Simulation summary

Task: estimate the r²SCAN on HSE06 geometries result for Co on the Al site in wurtzite aluminum nitride (charge 0, spin 2, about Cs symmetry, nucleus: Co with 4 N at 1.93 to 1.96 Å, part of the defect and with the most spin) (remark: transition-metal guests' couplings missed their lab check; the orbital term is left out, and may be large; in a test radical the isotropic part was over 25% off the all-electron value).
Answer: A_iso(⁵⁹Co) -101 MHz and anisotropic ⁵⁹Co hyperfine parameter b (A∥ = a + 2b) 39.4 MHz

Task: estimate the PBEsol on HSE06 geometries result for Co on Sn's site in rutile SnO2 (P42/mnm) (charge 0, spin 1/2, about D2h symmetry, nucleus: Co with 6 O at 1.91 to 1.93 Å, part of the defect and with the most spin) (remark: transition-metal guests' couplings missed their lab check; the orbital term is left out, and may be large).
Answer: A_iso(⁵⁹Co) -113 MHz and anisotropic ⁵⁹Co hyperfine parameter b (A∥ = a + 2b) -135 MHz

Task: estimate the PBEsol on HSE06 geometries result for a Co interstitial defect in diamond-cubic germanium (at the measured lattice, charge +1, spin 1, about Td symmetry, nucleus: Co with 10 Ge at 2.52 to 2.85 Å, part of the defect and with the most spin) (remark: transition-metal guests' couplings missed their lab check; the orbital term is left out, and may be large).
Answer: A_iso(⁵⁹Co) -89.8 MHz and anisotropic ⁵⁹Co hyperfine parameter b (A∥ = a + 2b) 0.00 MHz